We ran r2SCAN on MgRh2P2 in I4/mmm and found that its d_NN(P–P) is 2.13 Å, its minimum Rh–P interatomic distance is 2.35 Å and its minimum Mg–P interatomic distance is 3.03 Å.

We ran r2SCAN on Mg5Pd3 in P-62m and found that its real permittivity ε′ at 633 nm is -8.1 and its ε″(633 nm) is 10.

We ran r2SCAN on Y8AgGe5 in I-4 and found that its per-atom electron population of the occupied Ge(4p) states is 3.3 and its barycentre of the filled part of the Ge 4p band referenced to the Fermi energy is -1.98 eV.

We ran r2SCAN on NiRh3Pt in C2/m and found that its N_3d(E_F) of Ni in states/(eV·Ni atom) is 1.34, its N_4d(E_F) of Rh in states/(eV·Rh atom) is 1.38 and its N_5d(E_F) of Pt in states/(eV·Pt atom) is 0.80.